Task: estimate the DD-r2SCAN result for Ge on N's site in β-Si3N4 in P63/m (on the N site with 3 Si neighbours at a mean 1.74 Å, net spin 0 μB at charge +3 and 1 μB at charge +2, in a metastable form at charge +2) (remark: it has rearranged away from the named sites; one charge is never the lowest (negative U); such values missed their lab check).
Answer: E(q = +3, R_eq of q = +2) − E(q = +3, R_eq of q = +3) 1.11 eV, Huang–Rhys factor in charge state +3, starting from the geometry of charge state +2 50, effective harmonic phonon energy of the q = +3 potential energy curve in the +3/+2 configuration coordinate diagram 19 meV, E(q = +2, R_eq of q = +3) − E(q = +2, R_eq of q = +2) 1.42 eV, Huang–Rhys factor in charge state +2, starting from the geometry of charge state +3 48 and effective harmonic phonon energy of the q = +2 potential energy curve in the +3/+2 configuration coordinate diagram 26 meV